Computed values

With transition-state theory on rev-vdW-DF2//r²SCAN+rVV10, we obtain for the reaction O-H* + O-Cu(acac)* → (O)2Cu* + Hacac (later ligand exchange; following O-H* + Cu(acac)2 → O-Cu(acac)* + Hacac; the grafted Cu is bonded to one O and one OH of the surface) on OH-covered a-SiO2 with 4.1 OH nm⁻² (1.45 nm² simulation cell) (remark: r2SCAN+rVV10 missed its lab check on barriers; may be largely strain; one patch of a glass that a learned potential made; the products lie above the transition state) a log10 of the rate constant of crossing the barrier in s⁻¹ (100 °C) of 2.7, a log10 of the rate constant of crossing the barrier in s⁻¹ (200 °C) of 4.7, a log10 of the rate constant of crossing the barrier in s⁻¹ (300 °C) of 5.9 and a log10 of the rate constant of crossing the barrier in s⁻¹ (400 °C) of 6.8. With transition-state theory on rev-vdW-DF2//r²SCAN+rVV10, we obtain for the reaction Ge2H6(g) → GeH3* + GeH3* (dissociative adsorption; the two halves go to facing atoms of two dimer rows) at whichever two nearby dimer atoms give the lowest path (bare Si and bare Si) on clean strained Si(001)-(2×1), ε∥ = +1.5% (2.44 nm² simulation cell) (remark: r2SCAN+rVV10 missed its lab check on barriers; a barrierless path may exist; a spin crossing wasn't calculated; the path was followed in a higher electronic state) a log10 of the rate constant of crossing the barrier in s⁻¹ (from the adsorbed state, 400 °C) of 8.1 and a log10 of the rate constant of crossing the barrier in s⁻¹ (from the adsorbed state, 600 °C) of 9.2. With transition-state theory on rev-vdW-DF2//r²SCAN+rVV10, we obtain for the reaction O-H* + Mn(iPr-amd)2 → O-Mn(iPr-amd)* + HiPr-amd (first ligand exchange; iPr-amd = N,N'-diisopropylacetamidinato) on hydroxyl-terminated α-Al2O3(0001), 15.3 bridging OH per nm² (1.37 nm² simulation cell) (remark: r2SCAN+rVV10 missed its lab check on barriers; crowded by its periodic images; the products lie above the transition state) a log10 of the rate constant of crossing the barrier in s⁻¹ (from the adsorbed state, 100 °C) of 10.4, a log10 of the rate constant of crossing the barrier in s⁻¹ (from the adsorbed state, 200 °C) of 10.9, a log10 of the rate constant of crossing the barrier in s⁻¹ (from the adsorbed state, 300 °C) of 11.3 and a log10 of the rate constant of crossing the barrier in s⁻¹ (from the adsorbed state, 400 °C) of 11.5. Calculations on the etch step *Al + *NH2 + HCl(g) + H2O(g) → *Al-Cl + H2O(g) + NH3(g) (HCl turning NH2 into NH3, with H2O as the proton's relay) on AlN(10-10), with one NH2 on each top Al and one H on each top N (0.93 nm² cell) with transition-state theory on rev-vdW-DF2//r²SCAN+rVV10 (remark: not checked against measurements; a higher saddle may lie on the way; the products lie above the transition state; the saddle covers only a later part of the step) yield a log10 of the rate constant of crossing the barrier in s⁻¹ (from the start of the path, 25 °C) of -8.6, a log10 of the rate constant of crossing the barrier in s⁻¹ (from the start of the path, 250 °C) of 0.7 and a log10 of the rate constant of crossing the barrier in s⁻¹ (from the start of the path, 600 °C) of 5.7. With transition-state theory on HSE06-D3(BJ)//r²SCAN+rVV10, we obtain for the reaction O-H* + ZnEt2 → O-ZnEt* + C2H6 (first ligand exchange) on β-phase Si3N4(0001) with surface group densities of 6.0 nm⁻² (OH) and 6.0 nm⁻² (NH) (1.50 nm² simulation cell) (remark: r2SCAN+rVV10 missed its lab check on barriers) a log10 of the rate constant of crossing the barrier in s⁻¹ (from the adsorbed state, 100 °C) of 3.7, a log10 of the rate constant of crossing the barrier in s⁻¹ (from the adsorbed state, 200 °C) of 5.6, a log10 of the rate constant of crossing the barrier in s⁻¹ (from the adsorbed state, 300 °C) of 6.9 and a log10 of the rate constant of crossing the barrier in s⁻¹ (from the adsorbed state, 400 °C) of 7.8. Calculations on the etch step (*Ge)GeF3 + HF(g) + H2O(g) → *GeH + GeF4(g) + H2O(g) (HF breaking the last Ge-Ge back bond, with H2O as the proton's relay; once the site has reacted with 2 HF) on H-Ge(111) surface with each top Ge atom singly terminated (lateral cell size: 1.25 nm²) with transition-state theory on RPBE//r²SCAN+rVV10 (remark: r2SCAN+rVV10 missed its lab check on barriers; a barrierless path may exist; a lower path may exist; other bonds change too) yield a log10 of the rate constant of crossing the barrier in s⁻¹ (from the adsorbed state, 25 °C) of -25.0 and a log10 of the rate constant of crossing the barrier in s⁻¹ (from the adsorbed state, 250 °C) of -9.3. Calculations on the reaction SiH3* → SiH2* + H* (decomposition of an adsorbed fragment; the group's H moves to a surface Al atom that is two bonds from its site, and its Si atom bonds to a surface As atom that is three or more bonds from its site) at two bonded surface atoms (Al-SiH3 and As-H) on otherwise uncovered AlAs(110) (computational cell spanning 1.36 nm^2) with transition-state theory on RPBE//r²SCAN+rVV10 (remark: r2SCAN+rVV10 missed its lab check on barriers) yield a log10 of the rate constant of crossing the barrier in s⁻¹ (400 °C) of 4.8, a log10 of the rate constant of crossing the barrier in s⁻¹ (550 °C) of 6.0 and a log10 of the rate constant of crossing the barrier in s⁻¹ (700 °C) of 6.9. With transition-state theory on HSE06-D3(BJ)//r²SCAN+rVV10, we obtain for the reaction O-H* + ZrBr4 → O-ZrBr3* + HBr (first ligand exchange) on hydroxylated monoclinic-phase HfO2(-111) at 2.3 terminal plus 2.3 bridging OH per nm² (computational cell spanning 1.31 nm^2) (remark: r2SCAN+rVV10 missed its lab check on barriers; a barrierless path may exist; a higher saddle may lie on the way; a lower path may exist; other bonds change too; the products lie above the transition state) a log10 of the rate constant of crossing the barrier in s⁻¹ (from the adsorbed state, 100 °C) of -5.0, a log10 of the rate constant of crossing the barrier in s⁻¹ (from the adsorbed state, 200 °C) of -1.1, a log10 of the rate constant of crossing the barrier in s⁻¹ (from the adsorbed state, 300 °C) of 1.5 and a log10 of the rate constant of crossing the barrier in s⁻¹ (from the adsorbed state, 400 °C) of 3.3.